DFT results

* clean Cu(111), methanethiol adsorbed, in-plane cell area 0.88 nm², pressure of the gas 10 Pa: transition-state theory on optB88-vdW//r²SCAN+rVV10 (remark: not checked against measurements) log10 of the equilibrium site occupancy (fraction of sites) by the intact molecule at 250 °C, neglecting reactions -5.6
* Pbcn-phase HfO2 with In substituting 6.25% of the cations, compensated by O vacancies at 1.56% of O sites, relaxed lattice parameters and positions (zero stress), one Hf30In2O63 SQS, no configurational averaging: HSE06 on r²SCAN+rVV10 geometries (remark: not checked against measurements) E − E_Pca2_1 10.2 meV per formula unit
* gaseous RhOI2, name: diiodooxorhodium: r²SCAN-D4//ωB97X-D3(BJ) (remark: not checked against measurements; probably a little low, as the bonds to iodine come out too short) vertical electron affinity (VEA) 2.59 eV, vertical detachment energy (VDE) of the anion 3.58 eV
* Ta2N (tantalum nitride) [P-3m1], randomly distributed Al_Ta substitutional defects, 18% of Ta sites, equivalent to 12.1 per 100 total lattice sites: r²SCAN on PBEsol geometries approximate Ta share of the projected DOS at the Fermi level 93 %, approximate N share of the projected DOS at the Fermi level 7 %, approximate Al share of the projected DOS at the Fermi level 0.0 %
* non-crystalline InGaZnO4 formed by cooling at 270 kelvin per picosecond, Ga atom (bonded to 4 O; 3.50 Å from the defect) at interstitial H (charge -1; as a hydroxyl; nearest metals Zn at 2.4 Å, Zn at 2.5 Å, Ga at 2.5 Å, Zn at 2.9 Å and Zn at 3.1 Å): LAK on r²SCAN geometries (remark: such values missed their lab check; a learned potential made the glass; metals trap two of the electrons, and in HSE06 such forms are almost never as stable as charge +1) ⁷¹Ga C_Q 17.5 MHz
* clean W(110), bis(cyclopentadienyl)dimethylhafnium adsorbed on a full inhibitor layer of aniline (bound by aniline → C6H6N* + ½ H2; 2.0 per nm²), less one molecule per cell,, in-plane cell area 1.48 nm², pressure of the gas 10 Pa: transition-state theory on optB88-vdW//r²SCAN+rVV10 (remark: not checked against measurements; with estimated vibrations) log10 of the equilibrium site occupancy (fraction of sites) by the intact molecule at 250 °C, neglecting reactions -1.0
* amorphous SiO2 with 4.1 F per nm², reaction HfCl4 → HfCl3* + Cl* (opening one of the surface's Si-O bonds), 1.45 nm² cell: HSE06-D3(BJ)//r²SCAN+rVV10 (remark: r2SCAN+rVV10 missed its lab check on barriers; one patch of a glass that a learned potential made; the slab has a lower form) E_a from the adsorbed state 1.22 eV, transition-state energy referenced to the reactants at infinite separation 0.47 eV
* gas-phase abstraction from TaI5 by SiH3 to form TaI4 and SiH3I: ωB97X-D3(BJ) first product's Hirshfeld charge on tantalum 0.28 e, r(Si–I) for the bond formed in the second product 2.42 Å, Si–I Mayer bond order in the second product (new bond) 1.14, Hirshfeld charge of the silicon atom in the second product 0.28 e
* Al-substituted rutile TiO2 (8-f.u. supercell, 2 Al_Ti, 1 oxygen vacancy), (001) film commensurately strained to a RuO2 substrate, minimum-energy configuration among those examined, Cm symmetry: r²SCAN+rVV10 (remark: not checked against measurements) energy cost of straining the stress-free cell 13.7 meV per formula unit, in-plane stress (σ_xx + σ_yy)/2 (tensile positive) -5.1 GPa, biaxial epitaxial strain η (negative = compressive, positive = tensile) -1.49 %
* H_i in an W(110)/a-HfO2/W(110) stack, 1.6 Å from the outermost atomic plane of the electrode at interface 1, 8.8×10¹³ cm⁻²: DFT-HSE06 (remark: one site in one model) change in the electrode's Bader electron count caused by the defect -0.38, hydrogen Bader charge -0.46 e
* aqueous speciation reaction [Hf(OH)4(H2O)2] + CH4N2O = [Hf(CH4N2O)(OH)4(H2O)] + H2O, ligand, in any protonation state: urea: ωB97M-V/SMD//B3LYP-D4 with 12 explicit outer waters (remark: not checked against measurements, and ωB97M-V/SMD's mean absolute error on binding constants is 1.8 log units) common logarithm of the reaction equilibrium constant at 25 °C 1.2, standard Gibbs free energy of reaction at 25 °C -7.0 kJ mol⁻¹
* TiSi2 [Fddd], interstitial Br, most stable site, Br takes a site of Si and pushes that atom out, Br next to 5 Ti and 10 Si, host Si displaced off the lattice sites, Br taken from HBr with release of H2: PBEsol on rescaled r²SCAN geometries (remark: not checked against measurements) dissolution energy neglecting zero-point vibrations 4.39 eV, ZPE-corrected solution energy (ZPE from r2SCAN) 4.39 eV